DFT results

Within r²SCAN molecular dynamics, the recoil ejection of MoO from the surface of monolayer of MoS2, then modified (S replaced by 2 O: 2.9 per nm²) (kick along the outward normal to the group MoO as a whole, which has 1 Mo-S and 3 Mo-O bonds to the surface and whose Mo lies 1.53 Å below the highest atom, 1.40 nm² cell at 0 K, one trajectory after a recoil of 9.188 eV, the departing fragment being the kicked atoms with any ligands that hung on them, less any that have broken away) is found to have a KE_⊥ of the departing fragment at 148.9 fs of 1.36 eV, a KE_⊥ of the departing fragment at 184.9 fs of 0.69 eV, a KE_⊥ of the departing fragment at 232.89 fs of 0.89 eV and a KE_⊥ of the departing fragment at 274.89 fs of 0.50 eV.
Within r²SCAN molecular dynamics, the recoil ejection of SiF(NH2) from the surface of β-Si3N4(0001) with 6.0 NH2 and 6.0 NH per nm², then modified (added HF: 0.7 per nm²) (kick along the outward normal to the group SiF(NH2) as a whole, which has 2 Si-N bonds to the surface and whose Si lies 1.57 Å below the highest atom, 1.50 nm² cell at 0 K, one trajectory after a recoil of 13.35 eV, the departing fragment being the kicked atoms with any ligands that hung on them, less any that have broken away) (remark: may be off, as the trajectory didn't conserve energy well) is found to have a KE_⊥ of the departing fragment at 184.28 fs of 0.43 eV and a KE_⊥ of the departing fragment at 237.38 fs of 0.15 eV.
Within r²SCAN molecular dynamics, the recoil ejection of HfBr2 from the surface of bromine-modified monoclinic HfO2(-111) (formerly bare, O substituted by 2 Br, 3.1 per nm²) (kick along the outward normal to the group HfBr2 as a whole with ligands that it shared with its neighbours, which has 4 Hf-O and 3 Br-Hf bonds to the surface and whose Hf lies 2.50 Å below the highest atom, 1.31 nm² cell at 0 K, one trajectory after a recoil of 30.62 eV, the departing fragment being the kicked atoms with any ligands that hung on them, less any that have broken away) is found to have a KE_⊥ of the departing fragment at 13.89 fs of 28.03 eV, a KE_⊥ of the departing fragment at 25.18 fs of 24.70 eV, a KE_⊥ of the departing fragment at 39.43 fs of 20.96 eV, a KE_⊥ of the departing fragment at 54.51 fs of 17.67 eV, a KE_⊥ of the departing fragment at 70.46 fs of 14.44 eV and a KE_⊥ of the departing fragment at 90.18 fs of 10.65 eV.